Simulation summary

According to r2SCAN fit to orders, Monte Carlo, Ba2O6ReTi (Fm-3m, No. 225) (transition: Néel) has a Néel temperature TN from a fit to the energies of magnetic orderings of 139 K.

According to derived from r2SCAN and from the RPA on formation and cohesion (on PBEsol's orbitals), B1 LaTe has a ΔEf(RPA) − ΔEf(DFT) of 0.18 eV/atom.

At the DFT (PBEsol) level, BIn2Tm6 (Fm-3m, No. 225) shows a ΔHf of -0.36 eV/atom.

According to DFT (r2SCAN), O12P2V5 (P1, No. 1) has a largest local moment of 1.80 μ_B, a μ0M of 0.06 T and an E(lowest non-FM order) − E(FM) of -83 meV per magnetic atom.

According to r2SCAN+rVV10, MnNiSe2 (R3m, No. 160) has a density ρ of 5.24 g/cc, a signed distance to the hull of all other phases (positive above) of 120 meV per atom, a crystal binding energy relative to isolated atoms of 3.96 eV/atom and a density of states at the Fermi level of 0.45 per eV per atom.

At the r2SCANh level, MgN2Sn (Pmc21, No. 26) shows a magnetic moment of 0.00 μB per atom.

According to r2SCAN+rVV10, As2CsNi2 (I4/mmm, No. 139) has a density ρ of 5.96 g/cc, a signed distance to the hull of all other phases (positive above) of 18 meV per atom, a crystal binding energy relative to isolated atoms of 3.80 eV/atom and a density of states at the Fermi level of 0.48 per eV per atom.

At the DFT (r2SCAN) level, Al2LaSc (P4/mmm, No. 123) shows a density ρ of 4.24 g/cc, a signed distance to the hull of all other phases (positive above) of 51 meV per atom, a crystal binding energy relative to isolated atoms of 4.21 eV/atom and a density of states at the Fermi level of 0.49 per eV per atom.

According to DFT (r2SCAN), V2O2(CO3) (C2/c) has a ΔHf of -2.19 eV/atom.

At the the learned potential PET-MAD, at its own relaxed structure and not DFT's level, CaCu2O3 (Pmmn, No. 59) shows an equilibrium volume predicted by a machine-learned interatomic potential of 11.82 A^3/atom, a formation energy (MLIP relaxation, no DFT) of -1.545 eV/atom and an energy above the hull after geometry optimization with a machine-learning force field alone of 47 meV per atom.

At the DFT (r2SCAN) level, Mn2N4NiP (Cm, No. 8) shows a ΔHf of -0.42 eV/atom.

At the DFT (PBE) level, AgGeMg (P4/nmm, No. 129) shows a volume per atom of 19.5 A^3/atom.

At the hybrid DFT (HSE06) level, F5Mn2O (P1, No. 1) shows a theoretical minimum direct energy gap of 2.79 eV and a density ρ of 3.83 g/cc.

At the DFT (r2SCAN) level, NaGeB3 (R-3m) shows a ΔHf of -0.10 eV/atom.

According to r2SCAN with spin-orbit coupling, O8V2W (C2, No. 5) has an Eg (r2SCAN+SOC) of 1.31 eV.

At the r2SCAN+rVV10 level, Al2As4Cs2Hf (P42/mcm, No. 132) shows a magnetic moment of 0.00 μB per atom.